| formula | symmetry | case | theory | remark | result |
|---|---|---|---|---|---|
| layered hexagonal (held flat) Al0.75Sc0.25N with Gd on 8.33% of the cation sites | - | stress-free, one quasi-random Al32Sc12Gd4N48 cell | PBEsol | not checked against measurements | lattice constant a 3.463 Å; lattice constant c 4.347 Å |
| O2 molecule at an interstitial site in amorphous InGaZnO with an In:Ga:Zn ratio of 3:1:2 | - | charge -2, as a peroxide ion, with O bonded to Zn at 2.02 Å, Zn at 2.04 Å, Zn at 2.10 Å, and O bonded to In at 2.14 Å | r2SCAN | a learned potential made the glass | O-O bond length 1.505 Å; highest harmonic wavenumber of the defect's atoms, with the host held 822 cm-1; mean Bader charge of that O -0.71 e |
| chlorine incorporated at one Si lattice site 5.1 Å beneath the PtSi(011) surface (Si-terminated) | - | cell edges b₀ < a₀ < c₀ | RPBE on rescaled rev-vdW-DF2 geometries | the same calculation in rev-vdW-DF2 missed its lab check on pure metals | substitution energy (Cl taken from gaseous HCl minus ½ H2, Si returned to solid Si) 3.48 eV |
| SiH2N(C(CH3)(NCH3))(CH3) surface species on ruthenium (10-15) | - | - | rev-vdW-DF2 | some starts fell apart, so it may be short-lived | N-Si bond length within the adsorbate 1.85 Å; longest Si-H bond length within the adsorbate 1.75 Å |
| GaP (gallium phosphide) | - | N_P, electrically neutral | HSE06 | - | distance from N to Ga (the 4 nearest Ga) 2.07 Å; stretching force constant between N and Ga (the 4 nearest Ga) 4.1 eV/Å² |
| Hacac adsorbed on Al/Co-terminated CoAl(110) | - | Hacac: acetylacetone (enol) | rev-vdW-DF2 | - | shortest bond from adsorbate C to surface Co 1.98 Å; shortest bond from adsorbate O to surface Al 1.99 Å; shortest bond from adsorbate O to surface Co 2.02 Å; longest C-C bond length within the adsorbate 1.51 Å; longest C-O bond length within the adsorbate 1.47 Å |
| bare Cu(111) slab | - | Cl atom (bonded to Si; one of 2 alike) of intact adsorbed SiCl2, at a coverage of 1.14/nm² | RPBE ΔSCF on r²SCAN+rVV10 geometries | its lab check passed, but had no case like this; at best metastable, as a reacted form is lower | core-level Cl 2p3/2 binding energy (from the Fermi level, calibrated to one measured line) 198.87 eV |
| Cl⁺ elimination from SnCl2I2⁺ in vacuum to yield SnClI2 | - | - | ωB97M-V//ωB97X-D3(BJ) | not checked against measurements | dissociation energy at 0 K 6.77 eV |
| boron-doped tetragonal Hf0.5Zr0.5O2 (space group P42/nmc) with B on 6.25% of its cation sites and compensating vacancies on 1.56% of its O sites | - | 0 GPa, Hf15Zr15B2O63 quasirandom supercell, single configuration | r²SCAN+rVV10 | the tetragonal cell is distorted, and is tetragonal only on average | effective coordination number of O 3.1; mean bond length of O 2.062 Å |
| bare CoSi2(111) slab whose topmost trilayer is Si–Co–Si | - | O atom (bonded to C, and to Si of the surface) of intact adsorbed Mo(CO)6, at a coverage of 0.91/nm² | r²SCAN on r²SCAN+rVV10 geometries | at best metastable, as a reacted form is lower | Bader charge of O (ground state) -1.33 e; Bader charge of O (with the core hole, counting its charge) -0.84 e; adsorbate's gain of Bader electrons with the core hole (which overstates the charge transfer) 0.83 |
| elementary step *SiF2I → *SiF2 + *I on the Si/Ti-terminated (131) facet of TiSi2 (C54 structure, a < b < c) | - | - | rev-vdW-DF2 | not checked against measurements | reaction energy (each species adsorbed separately) -0.42 eV |
| α-cristobalite SiO2(101) slab with single (Q3) silanols at a coverage of 4.9 nm⁻² | - | N atom (in CH5AlN; bonded to 2 H and Al; accepting an H bond from O) of the adsorbed product of the step O-AlMe2* + NH3 → O-AlMe(NH2)* + CH4 (earlier: AlMe3 monomer binds at O-H and loses Me as CH4), at a coverage of 0.61/nm² | PBEsol ΔSCF on r²SCAN+rVV10 geometries | its lab check passed, but had no case like this; the product may have lower forms | core-level N 1s binding energy (from the vacuum level of the adsorbate-free surface, calibrated to one measured line) 404.01 eV |
| polar o-Hf0.5Zr0.5O2 with 6.25% of the cations replaced by Sb and 1.56% of the O sites left vacant as compensation | - | stress-free boundary conditions, one quasirandom Hf15Zr15Sb2O63 simulation cell, whole-cell polarization switching that swaps polar and spacer layers | PBEsol | not checked against measurements; another path to the same state is lower | switching barrier 93.4 meV per formula unit |
| non-crystalline Si2N2O | - | reaction Si-N + HBr → Si-Br + H-N of one molecule with one Si-N bond, reaction at one 1.87 Å bond selected for a low product state, where the attacked Si has 1 O and 3 N ligands and the departing N binds 3 Si at 89° and 153° to that bond | rev-vdW-DF2 on r²SCAN+rVV10 geometries | the same calculation in r2SCAN+rVV10 missed its lab check on reaction energies; a learned potential made the glass | reaction energy (from the free gas and the empty glass, negative if favourable) -0.69 eV |
| an O vacancy near the interface of amorphous HfO2 on amorphous In2O3 | - | 4.2 Å into the amorphous HfO2 from interface 2, at a site bonded to 3 Hf | TASK | one site in one model; shallow levels aren't counted; a lower structure may be missing | stable charge across the gap of amorphous In2O3 2 e |
| bare Mo(110) versus α-cristobalite SiO2(101) with 4.9 single silanols per nm² | - | initial uptake of MoOCl4 with no inhibitor, precursor partial pressure 10 Pa | transition-state theory on rev-vdW-DF2//r²SCAN+rVV10 (no better than guessing on published processes) | this method missed its lab check on sticking probabilities; first steps on ideal surfaces, not a film's selectivity; this approach missed its lab check on selectivity; uptake on Mo(110) may be too high; uptake on hydroxylated cristobalite may be too low | log10 of the uptake rate on Mo(110) over that on hydroxylated cristobalite (550 °C) 4.1 |
| HfB2 | P6/mmm | slip by 1/3[11-20] on (0001), between atomic planes 1.74 Å apart | RPBE on r²SCAN geometries | not checked against measurements | unstable stacking fault energy (relaxed only along the normal) 3318 mJ/m² |
| anatase TiO2 | #141 | Bi_Ti, minimum-energy configuration at every charge state | r2SCAN | not checked against measurements | lowest principal value of the elastic dipole (positive if it expands the crystal) (charge +1, Fermi level at the valence band top) 15.1 eV; middle principal value of the elastic dipole (positive if it expands the crystal) (charge +1, Fermi level at the valence band top) 15.2 eV; highest principal value of the elastic dipole (positive if it expands the crystal) (charge +1, Fermi level at the valence band top) 15.2 eV |
| I | #71 | r2SCAN-optimized geometry with lattice parameters a < b < c | r²SCAN + SOC | without dispersion, so weakly bound layers or chains may lie too far apart; the lattice has imaginary phonons at 295 K in one or more functionals | ballistic conductance per area (across the (001) plane) 0.0468 ×10¹⁵ S/m²; ballistic conductance per area (across the (100) plane) 0.738 ×10¹⁵ S/m²; ballistic conductance per area (across the (010) plane) 0.300 ×10¹⁵ S/m²; ballistic conductance per area (across the (110) plane) 0.632 ×10¹⁵ S/m²; ballistic conductance per area (across the (101) plane) 0.689 ×10¹⁵ S/m²; ballistic conductance per area (across the (011) plane) 0.270 ×10¹⁵ S/m² |
| amorphous InGaO_x (In/Ga = 2/1) | - | O atom (bonded to 3 In and 1 Ga; 3.01 Å from the defect) at an O vacancy holding two H (charge +2; as one H on metal and a hydroxyl; the missing O was bonded to 3 In and 1 Ga; nearest metals In at 2.1 Å, Ga at 2.1 Å, In at 2.4 Å, In at 2.6 Å and In at 3.3 Å) | LAK on r²SCAN geometries | such values missed their lab check; a learned potential made the glass | quadrupole coupling C_Q of ¹⁷O 2.33 MHz |
| Cu monomer on Ta(110) with a quarter of the first-layer atoms replaced by Ti | - | - | PBEsol | the same calculation in r2SCAN+rVV10 missed its lab check on metal adatoms; the added element's arrangement is assumed | adsorption energy from the free atom (negative if bound) -4.032 eV |
| adsorbate-free CoO(100) | - | ligand transfer O* + SF4 → O-SF3* + F*, which hands F to a top Co atom (originally bonded to 5 O), surface area of 1.42 nm² per cell | RPBE//r²SCAN+rVV10 | not checked against measurements; a surface atom is also pulled from its site | adsorption energy before reaction (negative if bound) -0.90 eV |
| the Σ83 (992)[1-10] symmetric tilt grain boundary in bcc W | - | - | r2SCAN | - | shortest W-W distance 2.47 Å |
| AlN (aluminum nitride) | #186 | screw-type threading dislocation, screw dislocation, b = [0001], line parallel to b, lowest-energy core configuration found, dipole cell with cores 19 Å apart | dielectric-dependent r²SCAN hybrid on r²SCAN geometries | not checked against measurements | line energy (core and elastic parts) 4.556 eV/Å |